First-principles data

[r²SCAN+rVV10] C₂H₆ClCuSe (space group P2₁/c, no. 14): chlorine electric field gradient (Vzz) = -7.78 ×10²¹ V/m², EFG asymmetry parameter η at the Cl site = 0.89, magnitude of the Cl quadrupole coupling constant = 15.4 MHz, maximum chlorine nuclear quadrupole resonance (NQR) frequency = 8.64 MHz